Computed values

α-cristobalite SiO2(101) with 4.9 single silanols per nm², band of the O-H stretch of OH bonded to Si (one mode per cell) at the reacting site after the step Hf-O-H* + TiCl4 → Hf-O-TiCl3* + HCl (earlier: HfCl4 binds at O-H and loses Cl as HCl, then H2O replaces the grafted group's Cl with OH, releasing HCl (three times)), 1.6 nm² cell
functional: DFT (PBEsol)
remark: the product may have lower forms
mean length of the stretching bonds: 0.975 Å